Calculated properties

ZrPt2S2Se4 (P3m1), As replacing S (next to 3 Pt), 12.5% As | r2SCAN+D3(BJ) | unit-cell edge length a 3.700 Å | cell length c 16.36 Å | ⟨d⟩ from the doped site to its 3 NNs 2.496 Å | change in average atomic volume -0.193 %
CoNi3Cu2 (P3m1), (11-20) surface, 7.4 Å film | r2SCAN+rVV10 (remark: doubtful: it includes the strain energy of another functional's geometry) | specific surface energy 2.6 J/m²
ScIr6Si4 (P-6m2), neutral Ir monovacancy (4-fold site), 33-atom cell, from the pure elements | HSE (remark: doubtful: it includes the strain energy of another functional's geometry) | E_f 2.0 eV
RuIrO4 (I41md), (110) surface, 4.5 Å film | r²SCAN | DOS within ~0.2 eV of E_F 0.793 states/eV per atom
PbAl2TiO6 (C2/c), (001) surface, 5.5 Å film | HSEsol+SOC (remark: doubtful: it includes the strain energy of another functional's geometry) | specific surface energy 0.8 J/m²
TaCu3Zn2 (P4/mmm) | r²SCAN | unit-cell edge length a 2.823 Å | cell length c 9.949 Å
Ag7Zn2Ga2 (Imm2), (010) surface, 11.7 Å film | PET-OMAD-S (machine-learned potential) | specific surface energy 0.9 J/m²
Pt9Pd2Zn (P4/mmm), neutral Pt monovacancy (site 3 of 4), 48-atom cell, from the pure elements | r²SCAN | E_f 1.2 eV
Ti2CN (P-1), O replacing C (site 1 of 2), 1 in 6 | GGA-PBEsol | ΔE_sub -3.6 eV
CrAlSe3 (P2_1/m), two-dimensional (2D) nanosheet, 1 layer | DFT-LDA | maximum local spin moment 3.157 μ_B
Hf2NiAl3 (P63/mmc), neutral Al-on-Ni antisite, 36-atom cell, from the pure elements | HSE (remark: doubtful: it includes the strain energy of another functional's geometry) | E_f 0.3 eV
Ag6TeO8 (R-3), neutral O vacancy (next to 1 O), 30-atom cell, from the pure elements | MACE-MPA-0 (machine-learned potential) | E_f 0.6 eV
Sc2MnNi3 (P63/mmc) | MACE-MPA-0 (machine-learned potential) | E_form -0.4 eV per atom
Ti3Nb2Ru5 (P4/mmm), (110) surface, 4.3 Å film | r²SCAN | electron work function 4.4 eV
W4Ni9 (R-3m), (10-11) surface, 7.9 Å film | HSE | DOS within ~0.2 eV of E_F 0.695 states/eV per atom
Ag9In5 (P3m1) | rVV10 (remark: doubtful: it includes the strain energy of another functional's geometry) | E_form 0.1 eV per atom